Computed values

## c-boron monophosphide, Rh incorporated on the B sublattice (Rh_B)
DFT-r2SCAN results
remark: the spin is unsure
unpaired electron number in the q = +2 state: 0.0
unpaired electron number in the q = +1 state: 1
unpaired electron number in the q = 0 state: 0.0
unpaired electron number in the q = -1 state: 1
local magnetic moment on the Rh atom in charge state +1, within its PAW sphere: 0.29 Bohr magnetons
local magnetic moment on the Rh atom in charge state -1, within its PAW sphere: 0.26 Bohr magnetons

## Al4Sb3As (P-43m, no. 215), interstitial Mn atom (Mn_i), atomically ordered alloy
r2SCAN+rVV10 results
remark: a lower state may be missing
unpaired electron number in the q = +2 state: 5
unpaired electron number in the q = +1 state: 4
local magnetic moment on the Mn atom in charge state +2, within its PAW sphere: 4.23 Bohr magnetons
local magnetic moment on the Mn atom in charge state +1, within its PAW sphere: 3.75 Bohr magnetons

## cubic scandium sesquioxide (Ia-3, no. 206), interstitial Pt atom (Pt_i)
DFT-r2SCAN results
remark: the spin is unsure; a lower state may be missing
unpaired electron number in the q = +4 state: 0.0
unpaired electron number in the q = +3 state: 1
unpaired electron number in the q = +2 state: 0.0
unpaired electron number in the q = 0 state: 0.0
local magnetic moment on the Pt atom in charge state +3, within its PAW sphere: 0.51 Bohr magnetons

## monoclinic HfO2 (P21/c), interstitial W
DFT-r2SCAN results
remark: the spin is unsure; a lower state may be missing
unpaired electron number in the q = -1 state: 1
unpaired electron number in the q = -2 state: 0.0
local magnetic moment on the W atom in charge state -1, within its PAW sphere: 0.75 Bohr magnetons